SiH3N(CH3)2 adsorbed on Sc/Si-terminated ScSi(010) (axes c < a < b) by rev-vdW-DF2 (remark: some starts fell apart, so it may be short-lived) → longest Si-H bond length within the adsorbate 1.62 Å